DFT results

Formula; Symmetry; Case; Method; Calculated band gap [eV]
CoPdNi2 intermetallic; P4/mmm; (110) face, slab thickness = 5.4 Å; DFT-HSE06; 0.0
LaCu2GaSn intermetallic; P4/nmm; (100) face, slab thickness = 6.6 Å; DFT-r2SCAN; 0.0
V4Rh5 intermetallic; I4/mmm; -; DFT (LDA); 0.0
Ca2PbBr6 (calcium lead bromide); C2/m; -; HSE06+D3; 4.4